DFT results

[r²SCAN+rVV10] In7AlP8 (space group F-43m): magnetization M = 0.00 μB per atom
[r²SCAN+U, with independent particles] Cu11V6O26 (space group P-1), gap: own, wavelength: 365, period: 100, width: 30, height: 150: 365 nm refractive index (RI) of the film = 2.80, extinction coefficient k of the film at 365 nm = 0.61